Simulation summary

Compound & Case & Theory & Remark & O–Ga bond length [Å] & O–In bond length [Å] & H···acceptor distance of the hydrogen bond accepted from N [Å] \\
\hline
amorphous InGaZnO4 bearing 6.9 OH groups per square nanometer & surface O atom (bonded to Ga and In; accepting an H bond from N; 0.4 Å below the adsorbate-free surface's top heavy atom) beside reacted Ta(NMe2)5 (turned into C10H31N5Ta (with H from the slab, on Ga and O)), adsorbed at a surface density of 0.86 × 10¹⁴ per cm² & r²SCAN+rVV10 & one small patch, and a learned potential made the glass; the surface is metastable, as it has a lower form; other products may be lower & 1.84 & 2.01 & 1.45 \\